Computed values

Formula; Symmetry; Case; Theory; Result
CrTiS4; P2/m; freestanding sheet, 2 layers; rev-vdW-DF2; "density of states within about 0.2 eV of the Fermi level 0.341 states/eV per atom; spin polarisation near the Fermi level 74.20 %; largest spin moment on one atom 2.176 μB"
NbTa2N3; P-6; neutral niobium vacancy defect, 36-atom cell; DFT-r2SCAN; density of states within about 0.4 eV of the Fermi level 0.189 states/eV per atom
AlGa2N3; P3m1; oxygen-on-nitrogen substitution (next to 4 Ga), 16.7% O; DFT-PBEsol; "lattice constant a 3.168 Å; lattice constant c 7.828 Å; mean distance from the doped site to its 4 nearest neighbours 2.018 Å; change in volume per atom 2.202 %"
wurtzite GaP; P6_3mc; neutral phosphorus vacancy defect, 36-atom cell, Ga-rich; MACE-MPA-0 (machine-learned potential); defect formation energy 1.88 eV